crystal & space group & system & theory & remark & result \\
\hline
amorphous In-Ga-Zn-O (In:Ga:Zn = 1:3:2) & - & Zn atom (bonded to 4 O and 1 H; to 5 O without the defect; 1.85 Å from the defect) at an O vacancy holding one H (charge -1; as H on metal; the missing O was bonded to 3 Ga and 1 Zn; nearest metals Ga at 2.0 Å, Ga at 2.2 Å, Ga at 2.4 Å, Zn at 2.4 Å and Ga at 3.0 Å) & LAK on r2SCAN geometries & such values missed their lab check; a learned potential made the glass; it may ionize in a larger cell; metals trap two of the electrons, and in HSE06 such forms are almost never as stable as charge +1; includes a lasting rearrangement of the glass & ⁶⁷Zn quadrupolar coupling constant C_Q 23.8 MHz \\
baddeleyite-type HfO2 & - & hafnium-site ruthenium (RuHf), total magnetic moment 0 μB for q = -2 and 1 μB for q = -3 & HISS & a lower electronic state was found; one charge is never the lowest (negative U); such values missed their lab check & E_abs for electron photoemission to the conduction band from q = -3 (vertical) 3.16 eV \\
scandium-doped HfO2 in the polar Pca2_1 phase, Sc on 6.25% of cation sites with compensating V_O on 1.56% of O sites & - & (001) layer strained biaxially by 0%, random alloy modelled by a single Hf30Sc2O63 SQS, no domain walls, long axis as 1 and polarization direction as 3, fluorite taken as the nonpolar reference & PBEsol & not checked against measurements & e33 -1.20 C/m2; e31 -1.35 C/m2; e32 -1.30 C/m2; e15 -0.20 C/m2; e24 0.65 C/m2 \\
Si2 W1 & I4/mmm & C11b-type structure, tensile axis [110], uniaxial stress state & r²SCAN & past the first instability in r2SCAN & true stress at 12.5% tensile strain 37.0 GPa; true stress at 15% tensile strain 40.0 GPa; true stress at 17.5% tensile strain 42.0 GPa; true stress at 20% tensile strain 43.1 GPa; true stress at 22.5% tensile strain 43.4 GPa; true stress at 25% tensile strain 43.1 GPa \\
bixbyite Y2O3 & - & germanium–nitrogen complex (GeY–NO), charge 0, C1 symmetry, local vibrational mode: the only one found about its light atoms, mainly a stretch of Ge-N & RPBE at r2SCAN's lattice & its lab check passed, but had no case like this; the defect has a further local mode, which wasn't calculated & harm. freq. 686 1/cm \\
Nb(110) with 0.8×10¹⁴ F/cm² on its terrace & - & etch step *NbF2 + *F → NbF3(g) (the Nb is an adatom, and takes F from the terrace), in-plane supercell area: 1.23 nm2 & r2SCAN+rVV10 & not checked against measurements & ΔE_rxn before desorption of the products 0.63 eV \\
(10-14) surface of NiCl2 & - & reaction Ni(DME)* + 2 Cl* → Ni vacancy + NiCl2(DME)(g) (DME = 1,2-dimethoxyethane) at a top Ni atom (originally bonded to 5 Cl), in-plane supercell area: 1.44 nm2 & ωB97M-V//r2SCAN+rVV10 & not checked against measurements & etch product desorption energy 3.30 eV \\
α-quartz SiO2 & P3221 & Ga on Si's site next to N on O's site, charge -1, spin 1/2, about C1 symmetry, nucleus: Ga with 3 O at 1.81 Å and 1 N at 1.87 Å, part of the defect, 1.87 Å from the atom with the most spin & PBEsol on HSE06 geometries & - & C_Q(⁶⁹Ga) -14.2 MHz; integrated spin magnetization in the atom's Voronoi volume 0.003 electrons \\
gas-phase dissociation SnMeCl3 → SnCl3 + CH3 & - & - & B2GP-PLYP-D3(BJ)//ωB97X-D3(BJ) & not checked against measurements & ΔE_diss(0 K) 2.85 eV \\
clean (0001)-oriented α-Al2O3 surface & - & N atom (bonded to 2 C, and to Al of the surface) of intact adsorbed pyridine, θ = 0.73 nm⁻² & PBEsol ΔSCF on r2SCAN+rVV10 geometries & less sure, as electrons probably drifted into a level that the hole pulls down & N 1s XPS binding energy referred to the vacuum level of the surface before adsorption and calibrated to a single measured peak 406.02 eV \\
Na adatom on monolayer 1H-MoS2 (free-standing, one S vacancy in the upper face) under 4% biaxial tension & - & - & rev-vdW-DF2 on r2SCAN+rVV10 geometries & the same calculation in r2SCAN+rVV10 missed its lab check & binding energy at the most stable site, relative to the free atom (positive = bound) 2.37 eV; energy at the penetration transition state, referenced to the free atom 2.54 eV; energy change from an adatom on the pristine sheet to the most stable site -0.58 eV; energy at the top of the pass-through path measured from the adatom state on the pristine monolayer 4.33 eV \\
fluorinated (110) face of rutile-phase TiO2 carrying 5.2 terminal and 5.2 bridging fluorine atoms per square nanometer & - & surface Ti atom (bonded to F and 5 O; 1.8 Å below the surface's top heavy atom; one of 6 alike) & PBEsol ΔSCF on r2SCAN+rVV10 geometries & its lab check passed, but had no case like this; one of several forms of this termination; the surface is metastable, as it has a lower form; less sure for a transition metal in a compound & Ti 2p3/2 BE shift from the substrate signal 0.31 eV \\